{"formula": "SrY₂Te₄", "sg": "P2/m", "xc": "AFQMC on the volume (with the RPA's size correction and r2SCAN's curve)", "bulk modulus by AFQMC [GPa]": 33.2, "volume by AFQMC [Å³ per atom]": 36.16}
{"formula": "wurtzite-derived Zn₃WN₄", "xc": "AFQMC on the volume (with the RPA's size correction)", "bulk modulus by AFQMC [GPa]": 146.4, "volume by AFQMC [Å³ per atom]": 12.32, "correction by AFQMC to the volume [%]": 1.1}
{"formula": "Rb₂AlH₄F", "sg": "P4/mmm", "xc": "AFQMC on the volume (with the RPA's size correction and r2SCAN's curve)", "bulk modulus by AFQMC [GPa]": 22.6, "volume by AFQMC [Å³ per atom]": 17.30}
{"formula": "Sr3SbBr3", "sg": "Pm-3m", "xc": "AFQMC on the volume (with the RPA's size correction)", "bulk modulus by AFQMC [GPa]": 27, "volume by AFQMC [Å³ per atom]": 37.09, "correction by AFQMC to the volume [%]": -2.4}
{"formula": "Sc₂ZrWO₈", "sg": "I4̄", "xc": "AFQMC on the volume (with the RPA's size correction)", "bulk modulus by AFQMC [GPa]": 159.5, "volume by AFQMC [Å³ per atom]": 10.93, "correction by AFQMC to the volume [%]": -1.1}
{"formula": "AgAlSnTe₄", "sg": "I4̄", "xc": "AFQMC on the volume (with the RPA's size correction)", "bulk modulus by AFQMC [GPa]": 28.9, "volume by AFQMC [Å³ per atom]": 32.99, "correction by AFQMC to the volume [%]": -2.8}
{"formula": "MgGaAlTe4", "sg": "I-4", "xc": "AFQMC on the volume (with the RPA's size correction)", "bulk modulus by AFQMC [GPa]": 32.8, "volume by AFQMC [Å³ per atom]": 31.99, "correction by AFQMC to the volume [%]": -2.4}
{"formula": "CuGa₃P₂Se₂", "sg": "P4̄m2", "xc": "AFQMC on the volume (with the RPA's size correction)", "bulk modulus by AFQMC [GPa]": 79.8, "volume by AFQMC [Å³ per atom]": 20.78, "correction by AFQMC to the volume [%]": -1.1}